compound	space group	system	method	remark	result
(10-10)-oriented Mg2Ir3Sb surface	P-3m1	7.7 Å film	DFT-r2SCAN	-	mean nearest-neighbour distance 2.592 Å; film thickness (nucleus to nucleus) 6.558 Å; shortest nearest-neighbor distance 2.520 Å
Zr2VS4Te2	Cm	ultrathin sheet, 2 layers	r2SCAN+D3(BJ)	-	mean nearest-neighbour distance 2.552 Å; thickness t measured between outermost atomic centres 10.61 Å; mean spacing of neighbouring layers 6.692 Å
(11-20)-oriented In2Al2NP3 surface	P3m1	9.6 Å film	DFT-r2SCAN	-	mean nearest-neighbour distance 2.264 Å; film thickness (nucleus to nucleus) 8.760 Å; shortest nearest-neighbor distance 2.054 Å
(0 1 0)-oriented NbRh surface	P21/m	9.1 Å film	DFT-r2SCAN	-	mean nearest-neighbour distance 2.610 Å; film thickness (nucleus to nucleus) 6.816 Å; shortest nearest-neighbor distance 2.606 Å
(0 1 0)-oriented Cd5SeTe4 surface	Imm2	11.3 Å film	DFT-HSE06	-	mean nearest-neighbour distance 2.743 Å; film thickness (nucleus to nucleus) 9.486 Å; shortest nearest-neighbor distance 2.709 Å
SrNiCu2	R-3m	(10-10) surface, 7.1 Å film	DFT-r2SCAN	-	mean nearest-neighbour distance 2.485 Å; film thickness (nucleus to nucleus) 6.522 Å; shortest nearest-neighbor distance 2.300 Å
Rb5Cl4I	C2/m	(100) surface, 13.7 Å film	DFT-r2SCAN	-	mean nearest-neighbour distance 3.249 Å; film thickness (nucleus to nucleus) 12.54 Å; shortest nearest-neighbor distance 3.088 Å
(1 0 0)-oriented CaPt3Si surface	I4mm	8.0 Å film	DFT-r2SCAN	-	mean nearest-neighbour distance 2.434 Å; film thickness (nucleus to nucleus) 6.550 Å; shortest nearest-neighbor distance 2.260 Å
Ga3NPSb	Cm	(010) surface, 5.6 Å film	DFT-r2SCAN	-	mean nearest-neighbour distance 2.113 Å; film thickness (nucleus to nucleus) 4.777 Å; shortest nearest-neighbor distance 1.861 Å
(1 1 0)-oriented LaSO surface	Cmce	10.7 Å film	DFT-r2SCAN	-	mean nearest-neighbour distance 2.217 Å; film thickness (nucleus to nucleus) 9.956 Å; shortest nearest-neighbor distance 2.090 Å
(1 1 0)-oriented PtAg3Zn4 surface	P4/mmm	6.1 Å film	DFT-r2SCAN	-	mean nearest-neighbour distance 2.648 Å; film thickness (nucleus to nucleus) 4.656 Å; shortest nearest-neighbor distance 2.537 Å
La3Zn2Ga	Cmmm	(100) surface, 7.8 Å film	DFT-r2SCAN	-	mean nearest-neighbour distance 3.168 Å; film thickness (nucleus to nucleus) 5.211 Å; shortest nearest-neighbor distance 3.141 Å
(1 0 0)-oriented W3CrB4 surface	Imm2	7.7 Å film	DFT-r2SCAN	-	mean nearest-neighbour distance 2.024 Å; film thickness (nucleus to nucleus) 6.138 Å; shortest nearest-neighbor distance 1.769 Å
(1 1 0)-oriented PdCu4Zn5 surface	P4/mmm	8.3 Å film	DFT-r2SCAN	-	mean nearest-neighbour distance 2.536 Å; shortest nearest-neighbor distance 2.495 Å
La2Co2Ge2N	C2/m	(010) surface, 9.8 Å film	DFT-r2SCAN	-	mean nearest-neighbour distance 2.146 Å; film thickness (nucleus to nucleus) 8.075 Å; shortest nearest-neighbor distance 1.706 Å
(1 1 0)-oriented HfZrCoNi surface	Amm2	7.6 Å film	DFT-r2SCAN	-	mean nearest-neighbour distance 2.543 Å; film thickness (nucleus to nucleus) 6.085 Å; shortest nearest-neighbor distance 2.459 Å
YbGa2Al2	I4/mmm	(100) surface, 4.1 Å film	DFT-r2SCAN	doubtful	mean nearest-neighbour distance 2.698 Å; film thickness (nucleus to nucleus) 2.327 Å; shortest nearest-neighbor distance 2.594 Å
(1 0 0)-oriented W5Mo4 surface	C2/m	4.7 Å film	DFT-r2SCAN	-	mean nearest-neighbour distance 2.569 Å; film thickness (nucleus to nucleus) 3.155 Å; shortest nearest-neighbor distance 2.507 Å
(11-20)-oriented TiCrC surface	R3m	8.9 Å film	DFT-r2SCAN	-	mean nearest-neighbour distance 1.960 Å; film thickness (nucleus to nucleus) 7.562 Å; shortest nearest-neighbor distance 1.859 Å
(0 1 0)-oriented GaAlN2 surface	Cm	7.9 Å film	DFT-r2SCAN	-	mean nearest-neighbour distance 1.856 Å; film thickness (nucleus to nucleus) 6.370 Å; shortest nearest-neighbor distance 1.781 Å
(1 1 0)-oriented CaLaS2 surface	P4/mmm	14.3 Å film	DFT-r2SCAN	-	mean nearest-neighbour distance 2.848 Å; film thickness (nucleus to nucleus) 11.88 Å; shortest nearest-neighbor distance 2.773 Å
Au2Cu	-	(001) film, about 11 Å thick, with Zn for the outermost Au	DFT-PBEsol	-	mean nearest-neighbour distance 2.544 Å; thickness t measured between outermost atomic centres 8.675 Å; distance from a substituted site to the nearest host atom in the film 2.478 Å
Ca2IrZn6	P-3m1	(10-10) surface, 9.6 Å film	DFT-r2SCAN	-	mean nearest-neighbour distance 2.635 Å; film thickness (nucleus to nucleus) 8.025 Å; shortest nearest-neighbor distance 2.477 Å
(1 0 0)-oriented Fr2SnI4 surface	I4/mmm	12.3 Å film	DFT-HSE06	-	mean nearest-neighbour distance 3.313 Å; film thickness (nucleus to nucleus) 9.570 Å; shortest nearest-neighbor distance 2.951 Å